Computed values

crystal	symmetry	case	method	work function [eV]
ReRuOsB6	Ama2	(010) surface	DFT-r2SCAN	5.01
WMo6	#166	(01-18)-oriented surface	r²SCAN+D4	3.85
DyAlB4	#65	(131)-oriented surface	DFT-r2SCAN	4.05
SrAl3	Cmcm	(131) surface	DFT-r2SCAN	3.73
IrAlSi6	R-3m	(01-15) surface	DFT-r2SCAN	4.65
YWB4	#65	(021)-oriented surface	r²SCAN+rVV10	3.56
Sc5O6	#12	(10-1)-oriented surface	DFT-r2SCAN	1.80
antiperovskite La3InO	Pm-3m	(110) surface	DFT-r2SCAN	2.69
TiMo2	#164	(21-30)-oriented surface	r²SCAN+rVV10	4.30
LaLuWB6	#55	(231)-oriented surface	DFT-r2SCAN	3.42
Ti4VC5	I4/m	(310) surface	DFT-r2SCAN	4.24
BaSnO2S	P4/mmm	(102) surface	r²SCAN+rVV10	5.14
PdPt2Te3	#194	(11-20)-oriented surface	r²SCAN+rVV10	4.73
TiW3	#166	(01-12)-oriented surface	DFT-r2SCAN	4.04
Ta3N	R-3c	(10-11) surface	DFT-r2SCAN	3.61
HoAu	Cmcm	(010) surface	DFT-r2SCAN	3.42
Ni5Si3	C2/c	(33-1) surface, no spin	DFT-r2SCAN	5.03
Hf4Si3AsTe4	#111	(001)-oriented surface	DFT-r2SCAN	4.65
Sc5GeSe5	#12	(001)-oriented surface	DFT-r2SCAN	4.31
HfBeGe	#194	(10-12)-oriented surface	DFT-r2SCAN	4.48
Cu3Ga	Pm-3m	(211) surface	DFT-r2SCAN	4.59
WTc3	P42/mmc	(111) surface	DFT-r2SCAN	4.39
Sc2MoC2N	P63/mmc	(10-14) surface	DFT-r2SCAN	3.11
Ni9Pt	I4/mmm	(001) surface	DFT-r2SCAN	4.92